* SrCa<sub>2</sub>PuSe<sub>4</sub> (space group P2/m): r2SCAN+rVV10 Sr 4d partial density of states at the Fermi level per eV per Sr atom 0.16, Ca 3d partial density of states at the Fermi level per eV per Ca atom 0.14, Pu 6d partial density of states at the Fermi level per eV per Pu atom 0.42, Pu 5f partial density of states at the Fermi level per eV per Pu atom 1.10, Se 4p partial density of states at the Fermi level per eV per Se atom 0.018
* Ba<sub>2</sub>MgNpO<sub>6</sub> (space group Fm-3m): DFT-r2SCAN magnetic moment per atom 0.0 μB per atom
* Tl<sub>2</sub>MnCl<sub>3</sub>F (space group Immm): r2SCAN+U+rVV10 Neel temperature 38 K, MFA critical temperature T<sub>c</sub> 97 K, paramagnetic Curie–Weiss temperature -103 K, bandwidth of spin-wave excitations 10 meV, spin-wave velocity along the fastest direction 6.2 km/s
* Mn<sub>2</sub>AlO<sub>4</sub> (space group Pnma): r2SCAN+U energy offset ΔE to the next same-spin valence band 0.00 eV